crystal; case; theory; remark; result
H/Si(110) (H-capped everywhere but the reacting site); band of the bend of SiH bonded to Ge and two Si (2 modes per cell) at the reacting site after the step SiH2Cl* → SiH* + HCl(g) (at two bonded surface atoms (Ge-SiH2Cl and Ge-H)), 1.3 nm² cell; r2SCAN+rVV10; the product may have lower forms; "harmonic wavenumber (intensity-weighted mean) 635 cm-1; harmonic wavenumber with D in place of H 471 cm-1"
hydroxylated α-Al₂O₃(0001) (15.3 bridging OH/nm²); gain peak (mostly the O-H stretch of weakly hydrogen-bonded OH bonded to two Al) in the infrared difference spectrum (after less before, reacting groups only, field normal to the surface, 20 cm-1 line width) of the step O-H* + SiMe3Cl → O-SiMe3* + HCl, 1.4 nm² cell; r2SCAN+rVV10; "such values missed their lab check in r2SCAN+rVV10; the product may have lower forms"; harmonic wavenumber 3845 cm-1
(101) surface of α-cristobalite SiO₂ with 4.9 Q³ silanols/nm²; "gain peak (mostly the O-H stretch of hydrogen-bonded OH bonded to Si; the lower in wavenumber of 2 such) in the infrared difference spectrum (after less before, reacting groups only, field normal to the surface, 20 cm-1 line width) of the step O-SiH2I* + H2O → O-SiH2(OH)* + HI (earlier: SiH2I2 binds at O-H and loses I as HI), 1.6 nm² cell"; r2SCAN+rVV10; "such values missed their lab check in r2SCAN+rVV10; the product may have lower forms"; harmonic wavenumber 3440 cm-1
β-Si₃N₄(0001) surface terminated with 6.0 NH₂ and 6.0 NH per nm²; "band of the antisymmetric N-H stretch of hydrogen-bonded NH2 bonded to Si (the higher in wavenumber of 2 such; one mode per cell) at the reacting site after the step N-MoF5* + NH3 → N-MoF4(NH2)* + HF (earlier: MoF6 binds at N-H and loses F as HF; one surface proton had also moved), 1.5 nm² cell"; rev-vdW-DF2; "such values missed their lab check in r2SCAN+rVV10; the product may have lower forms"; harmonic wavenumber 3547 cm-1
hydroxylated m-HfO₂(1̄11) with 2.3 terminal and 2.3 bridging OH groups per nm²; band of the symmetric Si-C stretch of CH3 bonded to Si (one mode per cell) at the reacting site after the step O-H* + SiMe3(NMe2) → O-SiMe3* + HNMe2, 1.3 nm² cell; DFT (PBEsol); "such values missed their lab check in r2SCAN+rVV10; the product may have lower forms"; harmonic wavenumber 606 cm-1